First-principles data

Q: What does r²SCAN give for FeRu2Pd [P-6m2]?
A: The lead of the lowest order, collinear or not, over parallel spins is 135 meV per magnetic atom.

Task: estimate the r²SCAN+rVV10 result for hexagonal Cr6SbSe5 [P-62m, hexagonal].
Answer: lead of the lowest order, collinear or not, over parallel spins 0.0 meV per magnetic atom

Task: estimate the r²SCAN+U result for tetragonal FeSbO4 [I4_1md, tetragonal].
Answer: lead of the lowest order, collinear or not, over parallel spins 102 meV per magnetic atom

Q: What does r²SCAN give for tetragonal CaMn2Si2 [I4/mmm, tetragonal]?
A: The lead of the lowest order, collinear or not, over parallel spins is 191 meV per magnetic atom.

Task: estimate the r²SCAN+U+rVV10 result for cubic Mn3Fe4F18 [I-43m, cubic].
Answer: lead of the lowest order, collinear or not, over parallel spins 63 meV per magnetic atom

Q: What does r²SCAN+U give for tetragonal Fe2O(PO4) [I4_1md, tetragonal]?
A: The lead of the lowest order, collinear or not, over parallel spins is 53 meV per magnetic atom.

Task: estimate the r²SCAN+U result for tetragonal Cu3MgGe2O8 [P4_32_12, tetragonal].
Answer: lead of the lowest order, collinear or not, over parallel spins 7 meV per magnetic atom

Q: What does r²SCAN give for orthorhombic Mn4SiB2 [Cmmm, orthorhombic]?
A: The lead of the lowest order, collinear or not, over parallel spins is 11 meV per magnetic atom.

Task: estimate the r²SCAN+U result for triclinic NaNiMn12Fe3W6O36 [P1, triclinic].
Answer: lead of the lowest order, collinear or not, over parallel spins 70 meV per magnetic atom